Computed values

## nickel(II) telluride (P63/mmc), in the PdTe lattice
LDA results
magnetic moment per atom: 0.00 μB/atom

## high-pressure rhombohedral KO3Cl, in the KO3Br lattice
GGA-PBEsol results
average nearest-neighbour interatomic distance: 1.779 angstrom
avg. NN distance at the Cl site (3 neighbors): 1.504 angstrom

## rutile osmium dioxide
GGA-PBE results
lowest optical phonon frequency at Γ (imaginary shown as negative): 151.7 cm^-1

## MgAl2Se4 (Fd-3m)
GGA-PBEsol results
remark: without LO-TO splitting
top zone-centre optical mode: 368 cm^-1

## AlB2-type scandium diboride (P6/mmm)
r²SCAN results
ρ0λ within the basal plane: 9.950 10⁻¹⁶ Ω m²
c-axis resistivity–mean free path product: 12.28 10⁻¹⁶ Ω m²

## rock-salt silicon carbide (Fm-3m)
GGA-PBE results
formation energy from the elements: 0.48 eV atom⁻¹
experimental value: SiC (β, cubic, F-43m): formation enthalpy -65.3 kJ/mol (298 K)

## germanium carbide (R-3m), +2.4% uniaxial strain parallel to [0001]
GGA-PBEsol results
Voigt–Reuss–Hill shear modulus: 128.7 GPa
polycrystalline Young's modulus (Hill): 298.4 GPa
C11: 374.3 GPa
C12: 66.34 GPa
C13: 20.10 GPa

## lead metaniobate (P-31m)
r²SCAN results
calculated minimum direct band gap: 2.702 eV

## nitratine (NaNO3) (R-3c), at 5 GPa
SCAN results
remark: doubtful
directionally averaged hole effective mass (harmonic mean): 6.277 m_e

## ordered Mg0.75Cd0.25Ag (Im-3m)
PET-OMAD-S (machine-learned potential) results
V/N: 17.8 Å³ per atom

## L10 NiCu
GGA-PBEsol results
average Fermi velocity: 2.920 10⁵ m/s
Drude ħω_p (rms average over x, y and z): 5.842 eV
basal-plane Drude plasma energy ħω_p: 6.097 eV
Drude ħω_p (c-axis component): 5.296 eV
direction-averaged resistivity scaling figure of merit (ρ0λ): 6.541 10⁻¹⁶ Ω m²
ρ0λ within the basal plane: 5.825 10⁻¹⁶ Ω m²

## zinc silicon nitride (R-3m), (0001) plane strained biaxially by +1.6%, remaining dimensions unchanged
GGA-PBE results
directionally averaged hole effective mass (harmonic mean): 0.688 m_e
E_strained − E_unstrained: 8.293 meV/atom
⟨σ∥⟩ (tension positive): 9.328 GPa